First-principles data

Ag2CdSnSe4 (P2/m) | Boltzmann equation in r²SCAN | average phonon broadening relative to mode frequency at 300 K from the BTE with the r2SCAN functional 8.32 %
Gd2CoIrB4 (P21/m), temperature: 300 | Boltzmann equation in r²SCAN+rVV10 | average phonon broadening relative to mode frequency at 300 K from the BTE with the r2SCAN functional 0.62 % | ratio of coherence conductivity κc to total lattice thermal conductivity κL at 300 K (BTE with the r2SCAN functional) 0.55 %
trigonal Cs2Se7O16 (P3), temperature: 300 | Boltzmann equation in r²SCAN | average phonon broadening relative to mode frequency at 300 K from the BTE with the r2SCAN functional 16.87 %
orthorhombic TlKTe (Pnma), temperature: 300 | Boltzmann equation in r²SCAN+rVV10 | average phonon broadening relative to mode frequency at 300 K from the BTE with the r2SCAN functional 6.91 %
rhombohedral NaSbTeSe (R3m), temperature: 300 | Boltzmann equation in r²SCAN+rVV10 | average phonon broadening relative to mode frequency at 300 K from the BTE with the r2SCAN functional 13.05 %
Gd3PS3 (Pm-3m), temperature: 300 | Boltzmann equation in r²SCAN | average phonon broadening relative to mode frequency at 300 K from the BTE with the r2SCAN functional 2.49 % | ratio of coherence conductivity κc to total lattice thermal conductivity κL at 300 K (BTE with the r2SCAN functional) 2.49 %
Cs2MgCl4 (Pnma), temperature: 300 | Boltzmann equation in r²SCAN | average phonon broadening relative to mode frequency at 300 K from the BTE with the r2SCAN functional 36.32 %
trigonal Os2SrO6 (P-31m), temperature: 300, grain: 50 | Boltzmann equation in r²SCAN | average phonon broadening relative to mode frequency at 300 K from the BTE with the r2SCAN functional 1.25 % | ratio of coherence conductivity κc to total lattice thermal conductivity κL at 300 K (BTE with the r2SCAN functional) 2.65 %